Computed values

Ti18Nb12B36N [Amm2], spin polarisation off by r2SCAN meta-GGA → crystal density 5.73 g/cm³, cohesive energy 6.71 eV per atom, total DOS at the Fermi energy 0.25 per eV per atom
MgAl2Po4 [I-4] by HSE06 hybrid DFT → computed direct gap Eg^dir 1.74 eV
InSbSe [Pnma] by G₀W₀@r2SCAN (with r2SCAN's spin-orbit coupling added) → minimum vertical band gap from one-shot GW with spin-orbit coupling 1.52 eV, computed ΔEg (direct minus fundamental, SOC-corrected G0W0) 0.16 eV
TbB [R-3m] by r2SCAN+D4 → modulus of elasticity in shear 37 GPa, Young's modulus 95 GPa